At the PBEsol on r2SCAN geometries level, Cu solute atom at an Ru lattice site, coherent TB on (111), in cubic Ru (space group Fm-3m, no. 225) (remark: not checked against measurements; the reference site may not be converged) shows an E_seg at the site nearest the fault plane, negative for binding of 0.100 eV and a segregation energy at the lowest-energy site near the fault (negative = bound) of -0.084 eV.
According to LAK on r2SCAN geometries, an O atom (bonded to 1 In, 1 Ga and 2 Zn; 3.02 Å from the defect) at an O vacancy holding one H (charge +1; as H on metal; the missing O was bonded to 3 In; nearest metals In at 2.0 Å, In at 2.1 Å, In at 2.3 Å, Zn at 3.1 Å and In at 3.1 Å) in am-InGaZnO4 (remark: such values missed their lab check; a learned potential made the glass) has a ¹⁷O NMR quadrupolar coupling parameter C_Q of -1.64 MHz.
At the DFT (PBEsol) level, tetragonal Sr4In2N (space group I41/amd, no. 141) (crystal structure from r2SCAN) shows a product of bulk resistivity and electron mean free path for current along a, with constant mean free path of 28.5 ×10⁻¹⁶ Ω m², a (ρ₀λ)_c, constant mean free path of 177 ×10⁻¹⁶ Ω m² and a ρλ (constant λ, from direction-averaged σ) of 39.6 ×10⁻¹⁶ Ω m².
At the HSE06 on r2SCAN geometries level, an In atom (bonded to 5 O; 3.62 Å from the defect) at an O vacancy holding one H (charge +1; as H on metal; the missing O was bonded to 2 In, 1 Ga and 1 Zn; nearest metals In at 1.8 Å, Zn at 2.2 Å, Ga at 2.2 Å, In at 2.5 Å and Zn at 3.4 Å) in non-crystalline In–Ga–Zn oxide with [In]:[Ga]:[Zn] = 1:3:6 (remark: such values missed their lab check, which had only other elements; a learned potential made the glass; includes a lasting rearrangement of the glass) shows a ¹¹⁵In quadrupole coupling C_Q (eQV_zz/h) of 281 MHz.